## tetragonal Li2SrCaN2 (P-4m2, #115)
diffusion Monte Carlo on cohesion (with LDA's fixed nodes, against r²SCAN) results
ΔE_coh (DMC − DFT): -0.09 eV atom⁻¹

## orthorhombic RbH (Cmcm, #63)
r²SCAN+rVV10 results
total magnetic moment per atom: 0.00 Bohr magnetons per atom

## MgGa2Se4 (Pc)
r²SCAN+D3 results
atomic volume: 25.0 Å^3/atom

## tetragonal RbLi2I3 (P-4m2, #115)
HSE06 hybrid DFT results
calculated energy band gap: 4.96 eV